formula & space group & system & method & remark & result \\
\hline
Bi$_2$InSbTe$_6$ & - & two-dimensional structure, strained +1.5% along both in-plane axes & HSE03 & doubtful & valence band maximum below the vacuum level 5.57 eV \\
In$_2$GaAlSe$_6$ & R3, No. 146 & uniaxial strain ε = +1% along [0001] & DFT-PBE & - & unit-cell parameter a 6.734 angstrom; lattice parameter c 18.54 angstrom; density 5.477 g/cc; average nearest-neighbor distance 2.614 angstrom; minimum first-shell coordination distance d$_{min}$ of In 2.705 angstrom; distance from In to its farthest first-shell neighbor 2.934 angstrom \\
Cs$_3$NbO$_8$ & I$\bar{4}$2m, No. 121 & - & WC & doubtful & hole effective mass m$_h$* harmonically averaged over directions 4.857 m_e \\
HgMgSeTe & P4/mmm & - & DFT-PBEsol & - & mean atomic volume 24.4 A^3/atom \\